{"compound": "an isolated pair of neutral N and Na atoms", "system": "lowest electronic state found, classical scattering by the repulsive part of the potential, by centre-of-mass energy", "method": "scalar-relativistic MP2", "remark": "not checked against measurements", "momentum-transfer cross section (at 100 eV) [Å²]": 1.60, "momentum-transfer cross section (at 300 eV) [Å²]": 0.829, "momentum-transfer cross section (at 1000 eV) [Å²]": 0.350, "momentum-transfer cross section (at 3000 eV) [Å²]": 0.123}
{"compound": "amorphous SiO2 with 4.1 OH per nm²", "system": "PH3 adsorbed, 1.45 nm² cell", "method": "r2SCAN+rVV10", "remark": "not checked against measurements; one patch of a glass that a learned potential made; the slab has a lower form", "molecular adsorption energy (negative if bound) [eV]": -0.48}
{"compound": "pristine Cu(111)", "system": "reaction [C6H6N]* + Hf(OtBu)4 → OtBu* + [C6H6N]Hf(OtBu)3 (Hf(OtBu)4 = tetrakis(tert-butoxo)hafnium) at a full inhibitor layer of aniline (bound by aniline → C6H6N* + ½ H2; 5.4 per nm²), 1.48 nm² periodic slab, gas held at 10 Pa", "method": "transition-state theory on rev-vdW-DF2//r2SCAN+rVV10", "remark": "not checked against measurements; a surface atom is drawn up, over an unknown barrier; an inhibitor lifts off the surface, over an unknown barrier; an unconfirmed saddle; with estimated vibrations", "log10 of the net rate per site in s⁻¹, ignoring competing reactions (150 °C)": -23.6, "log10 of the net rate per site in s⁻¹, ignoring competing reactions (250 °C)": -19.3, "log10 of the net rate per site in s⁻¹, ignoring competing reactions (350 °C)": -16.9}
{"compound": "the gas-phase dissociation GeMe(OH)2 → GeMe(OH) + OH", "method": "PBE0-D3(BJ)//ωB97X-D3(BJ)", "remark": "not checked against measurements", "bond dissociation energy at 0 K [eV]": 2.74}
{"compound": "trigonal Te", "system": "As in an interstitial position (As_i), μi = μi(pure element) for every species", "method": "DFT-HSE06", "remark": "an unsure finite-size correction; a lower state may be missing; not checked against measurements", "formation energy with Fermi level in mid gap [eV]": 2.13, "most stable charge with Fermi level in mid gap [e]": 1, "formation energy with Fermi level at valence band top (charge +3) [eV]": 1.67, "formation energy with Fermi level at valence band top (charge +1) [eV]": 1.77, "formation energy with Fermi level at valence band top (charge 0) [eV]": 2.14, "formation energy with Fermi level at valence band top (charge -1) [eV]": 2.56}
{"compound": "Sr-doped monoclinic HfO2 (P21/c) with Sr on 3.12% of cation sites and charge-compensating vacancies on 1.56% of O sites", "system": "Hf31SrO63 SQS supercell, one configuration, matched to the polar phase's (001) plane at +3% biaxial strain, own lowest-energy orientation", "method": "r2SCAN+rVV10", "remark": "not checked against measurements", "mean static permittivity (at fixed strain)": 17.9, "static permittivity normal to the film (at fixed strain, with its long axis in the film's plane and its twofold axis in the film's plane)": 19.5, "mean optical permittivity": 4.51, "lowest principal static permittivity (at fixed strain)": 15.3, "middle principal static permittivity (at fixed strain)": 18.7, "highest principal static permittivity (at fixed strain)": 19.6}
{"compound": "epitaxial V strained to the in-plane lattice of Zn(0001)", "method": "rev-vdW-DF2", "remark": "the same calculation in r2SCAN+rVV10 missed its lab check on wetting; the program warned about an electronic state", "binding energy per atom of the first monolayer against free atoms (positive if bound) [eV]": 4.40}
{"compound": "Ni4Y3B4C3", "space_group": "I4/mmm", "system": "r2SCAN-relaxed structure", "method": "DFT-r2SCAN", "product ρλ of resistivity and mean free path (constant mean free path, along a) [×10⁻¹⁶ Ω m²]": 17.6, "product ρλ of resistivity and mean free path (constant mean free path, along c) [×10⁻¹⁶ Ω m²]": 29.8, "product ρλ of resistivity and mean free path (constant mean free path, from the conductivity's mean over directions) [×10⁻¹⁶ Ω m²]": 20.4}
{"compound": "CdTe", "space_group": "F-43m", "system": "Te vacancy at the coherent twin boundary on (111), a rotation twin, charge 0", "method": "PBEsol on r2SCAN geometries", "remark": "not checked against measurements; the reference site may not be converged", "segregation energy (on the site nearest the fault plane, negative if bound) [eV]": -0.078}
{"compound": "Mg-doped wurtzite ZnO with Mg on 50% of cation sites", "system": "(0001) film, +1% biaxial strain, one Zn24Mg24O48 SQS", "method": "r2SCAN+rVV10", "remark": "this method missed its lab check", "optical permittivity perpendicular to c": 3.41, "optical permittivity along c": 3.48}
{"compound": "amorphous In-Ga oxide (In:Ga = 1:1)", "system": "O atom (bonded to 2 In and 2 Ga at 1.89 to 2.26 Å), defect-free, quenched sample 4", "method": "HSE06 on r2SCAN geometries", "remark": "such values missed their lab check; a learned potential made the glass", "quadrupole coupling C_Q of ¹⁷O [MHz]": 2.14}
{"compound": "Hf2Zn intermetallic", "space_group": "I4/mmm", "system": "r2SCAN-relaxed structure", "method": "HSE06 + Boltzmann transport with a constant mean free path", "remark": "the same calculation in r2SCAN missed its lab check", "ordinary weak-field Hall coefficient at 295 K (negative if electron-like) (field along a) [×10⁻¹⁰ m³/C]": -2.50, "ordinary weak-field Hall coefficient at 295 K (negative if electron-like) (field along c) [×10⁻¹⁰ m³/C]": -1.65, "ordinary weak-field Hall coefficient at 295 K (negative if electron-like) (averaged over directions) [×10⁻¹⁰ m³/C]": -2.22}
{"compound": "the gas-phase dissociative ionization e⁻ + AlCl(NEt2) → AlCl + NEt2⁺ (rearranged) + 2 e⁻", "method": "ωB97M-V//ωB97X-D3(BJ)", "remark": "not checked against measurements", "thermochemical threshold energy at 0 K [eV]": 6.73}
{"compound": "SiCl4 adsorbed on bare TiSi2(001), Strukturbericht type C54", "system": "coverage 0.64 per nm², reacted: split into SiCl3 (on Si and Ti) and Cl (on Ti), 1 Si-Cl bond opened", "method": "rev-vdW-DF2", "remark": "not checked against measurements; the thin slab distorts; the surface is metastable, as it has a lower form; other products may be lower", "reactive adsorption energy from the gas (negative if exothermic) [eV]": -2.85}
{"compound": "Zn_Rh in Rh(110) (site depth 5.2 Å)", "method": "rev-vdW-DF2", "height of Zn above the clean surface's top atoms [Å]": -5.27, "displacement of Zn from the lattice site [Å]": 0.04, "distance from Zn to the nearest Rh [Å]": 2.65, "Bader charge of Zn [e]": 0.46, "largest displacement of a host atom [Å]": 0.03}
{"compound": "a parallel bilayer of PtS2 on HfS2 in AbC AbC stacking", "system": "sites lettered from the bottom, anions in capitals, strained to a common lattice", "method": "rev-vdW-DF2", "remark": "not checked against measurements; sensitive to the choice of valence shells", "interlayer spacing between the facing atomic planes [Å]": 2.824}